Calculated properties

Calculations on cadmium metastannate (CdSnO$_{3}$) (#62) with DFT-PBEsol yield an electron band mass of 0.15 m_e.
Calculations on SnPb$_{5}$O$_{8}$ (#10) with DFT-PBEsol yield an electron band mass of 0.49 m_e.